Simulation summary

DD-PBE0 on HSE06 geometries gives B on Al's site next to Sc on Al's site in wurtzite AlN (P63mc) (charge +1, spin 1/2, about Cs symmetry, nucleus: Al with 4 N at 1.86 to 1.89 Å, 1.89 Å from the atom with the most spin, mean of 2 alike) an aluminum-27 nuclear quadrupole coupling eQV_zz/h of -4.34 MHz and a N↑ − N↓ in the atom's Voronoi cell of 0.000 electrons. r2SCAN on HSE06 geometries predicts that Mo_Al in alpha-aluminium oxide (R-3c) (charge -1, spin 1, about C3 symmetry, nucleus: Al with 6 O at 1.88 to 2.00 Å, 2.53 Å from the atom with the most spin) has an aluminum-27 nuclear quadrupole coupling eQV_zz/h of -1.10 MHz and a N↑ − N↓ in the atom's Voronoi cell of -0.010 electrons.